First-principles data

crystal & symmetry & system & measured & method & remark & result \\
\hline
beryllium sulfide & P63mc & - & - & r²SCAN & - & κ_lat along the a axis at 300 K from the phonon Boltzmann equation in r2SCAN 116.90 W/(m·K); lattice thermal cond. κ_latt ∥ b (T = 300 K, r2SCAN, Boltzmann eq.) 116.90 W/(m·K); lattice thermal conductivity κL in the c direction at 300 K from the phonon BTE with the r2SCAN functional 93.69 W/(m·K); mean free path above which phonons carry half of the heat at 300 K (Boltzmann transport, r²SCAN) 155.0 nm; average LTC at 300 K excluding isotope scattering, from r2SCAN Boltzmann transport calculations 116.75 W/(m·K); four-phonon contribution to the total scattering rate of heat-carrying phonons at 300 K (BTE, r2SCAN) 4.2 % \\
SiB6As & P-1 & - & - & HSE & - & calculated energy gap 3.4 eV \\
hollandite titanium dioxide & - & temperature: 300 & TiO2 (rutile, P42/mnm): thermal conductivity = 13 W/(m K) (along c, 273 K) & r2SCAN+U & - & c-axis lattice thermal conductivity at 300 K from the Boltzmann transport equation with r2SCAN+U 9.17 W/(m·K) \\
Hf2Mg3N4 & R-3m & - & - & r2SCAN, from the optical spectrum & - & free-carrier plasma energy 3.23 eV \\
Ni2LaSi2 & I4/mmm & - & - & r2SCAN, for the best-conducting or the mean polarisation & above a zero of ε1 at 1.83 eV that is too damped to count & lowest plasmon resonance energy (max-conductivity or avg. polarization) 15.41 eV \\
BiCdTeI3 & P3m1 & - & - & r²SCAN & - & mean atomic volume 40 Å³/atom \\
Ga3Er & Pm-3m & - & - & linear response in PBEsol & - & electron-phonon mass enhancement parameter λ 0.57 \\
Cs2ZnTiO4 & I-4 & - & - & r²SCAN & - & ΔEf -2.4 eV atom⁻¹ \\
CuLiNaAsS4 & I-4 & - & - & r2SCAN+rVV10 & - & bulk modulus B 42 GPa \\
La2GeS & I41/amd & - & - & r²SCAN & - & G 41 GPa; elastic modulus (E) 101 GPa \\
Bi2TmO4I & P4/mmm & - & - & r2SCAN+rVV10 & - & ΔEf -2.2 eV atom⁻¹ \\
CuCaLiSiS4 & P21/c & - & - & a symmetry test for piezoelectricity & - & maximum energy harvesting figure of merit e31,f²/ε 0.0 GPa; hydrostatic charge constant (dh) 0.0 pC/N; maximum shear piezoelectric coefficient 0.0 pC/N; highest piezoelectric coupling k² for thickness-shear vibration 0.0 % \\
barium metaniobate & R3m & - & - & r2SCAN+rVV10 & - & ΔEf -3.1 eV atom⁻¹ \\
alpha-boron & - & - & B (amorphous): smallest direct gap = 1.38 eV (film, from spectral dependence of imaginary permittivity, optical constants); B (phase not stated): density = 2.34 g/cm³ (298 K) & HSE & - & calculated minimum direct band gap 2.45 eV; density 2.51 g/cm^3; E_hull (compound itself excluded from the hull) 0 meV/atom \\
galenobismutite (Bi2PbS4) & - & wavelength: 193 & - & HSE & - & refractive index n at 193 nm from the HSE06 band structure 1.28; HSE06 birefringence at 193 nm 0.139 \\
Co9Fe3Si3B & I4mm & - & - & r²SCAN & - & mean atomic volume 10 Å³/atom \\